Calculated properties

DD-RSH-CAM run on α-diarsenic tritelluride (C2/m), point defect Mn_{Te} (site 3 of 3), substitution level 1/18 (remark: doubtful) finished: calculated largest energy gap near the Fermi level = 0.362 eV [lab value: undoped As2Te3 (monoclinic, C2/m): band gap = 1.0 eV (0 K)]
DD-RSH-CAM run on Cs2MnZnF6 (Fm-3m), point defect Al_{Zn}, substitution level 1/4 (remark: doubtful: the moment doesn't fit the electron count, so bands are partly filled on this k-mesh) finished: calculated largest energy gap near the Fermi level = 6.859 eV, calculated HOMO-LUMO gap = 0.000 eV, net μ_spin per cell = 20.75 Bohr magnetons, maximum site-projected spin moment = 4.621 Bohr magnetons
HSE06 run on Cd4Se3Te (Pm), neutral H interstitial, 32-atom cell finished: calculated largest energy gap near the Fermi level = 1.196 eV, calculated HOMO-LUMO gap = 0.000 eV
r²SCANh run on GaAl2B3N6 (Pm), neutral point defect B_{Al} (site 1 of 2), simulation box of 24 atoms finished: calculated largest energy gap near the Fermi level = 3.999 eV, calculated HOMO-LUMO gap = 3.999 eV